| Formula | Case | Method | Remark | ¹⁷O quadrupolar coupling constant C_Q [MHz] |
|---|---|---|---|---|
| amorphous InGaZnO4 | O atom (bonded to 1 In, 1 Ga and 2 Zn at 1.84 to 2.29 Å), defect-free, quenched sample 7 | LAK on r2SCAN geometries | such values missed their lab check; a learned potential made the glass | -2.47 |